bilayer of HfSSe (S-Hf-Se from the bottom) on GaSe midway between AbbA BaC and AbbA CbA stacking, sites lettered from the bottom, anions in capitals, strained to a common lattice
functional: HSE06-D3(BJ) on r2SCAN+rVV10 geometries
remark: not checked against measurements; sensitive to the layer spacing, which this method didn't relax
energy relative to AbbA BaC stacking: 13.03 meV per unit cell

silica (SiO2), struck Si lattice atom, α-quartz structure, bonded to 4 O, 180-atom cell at 0 K, kicked about 3° off [10-10], 50° from pointing at a bonded neighbour, on a line that passes 1.0 Å from the O atom 4.0 Å ahead
functional: r2SCAN molecular dynamics
remark: this method missed its lab check in oxides; from the kinematics of one head-on collision with a free atom
minimum Xe ion energy to give the threshold recoil (for any lasting damage): 58.9 eV
minimum electron energy to give the threshold recoil (for any lasting damage): 331 keV

interstitial H in the Al2O3/Si(001) interface region, 0.8 Å into the amorphous Al2O3 from interface 2, the lower (001) face of Si against Al2O3, bonded to 1 O at charge +1, bonded to 1 Si at charge -1, Fermi level at the VBM of Si, against H2 molecules
functional: r2SCAN
remark: one site in one model; its depth differs with its charge; not checked against measurements
formation energy (charge -1): 0.18 eV

amorphous In-Zn mixed oxide with a molar In-to-Zn ratio of 2:1, O atom (bonded to 2 In and 1 Zn at 2.03 to 2.11 Å), defect-free, quenched sample 3
functional: r2SCAN
remark: such values missed their lab check; a learned potential made the glass
quadrupole coupling C_Q of ¹⁷O: 5.28 MHz
field-gradient asymmetry η: 0.67

4H-silicon carbide, complex of a titanium atom occupying a silicon lattice site and interstitial nitrogen, 4H polytype, charge 0, spin 1/2, on the quasi-cubic site of Si, about Cs symmetry, nucleus: C with 1 N at 1.34 Å, 2 Si at 1.85 Å and 1 Ti at 2.05 Å, 1.34 Å from the atom with the most spin
functional: PBEsol on HSE06 geometries
isotropic ¹³C hyperfine coupling a: -7.95 MHz
axial ¹³C hyperfine coupling b (A∥ = a + 2b): 15.5 MHz
net spin on the atom (in its Voronoi cell): 0.146 electrons

cubic iridium (Ir) (Fm-3m, no. 225), (111) cleavage through a layer of substitutional Pt on Ir sites, 3.91 Pt per nm² or 1 per 4 primitive cells of the plane, neutral cell, cut between atomic planes 2.22 Å apart
functional: RPBE on rescaled r2SCAN geometries
remark: the same calculation in r2SCAN missed its lab check
change in the relaxed work of separation per Pt atom (its segregation energy from the crystal to the new surface, negative if it embrittles): -0.56 eV
relative change in the relaxed work of separation (from the pure crystal's): -8.3 %

H_i in the interface region of HfO2 on In-terminated InAs(001), 4.7 Å into the amorphous HfO2 from interface 2, the lower cation-terminated (001) face of InAs against HfO2, bonded to 1 O at charge +1, bonded to 2 Hf at charge -1
functional: HSE06
remark: one site in one model; this method missed its lab check
effective correlation energy U (charge 0): -3.33 eV

interstitial H near the interface of pseudomorphic Al0.5Ga0.5N on GaN(0001), 2.7 Å into the GaN from interface 1, the Ga face, (0001), of GaN against Al0.5Ga0.5N, bonded to 1 N at charge +1, bonded to 3 Ga at charge -1
functional: TASK
remark: one site in one model; its depth differs with its charge; the same calculation in HSE06 missed its lab check
effective correlation energy U (charge 0): -1.92 eV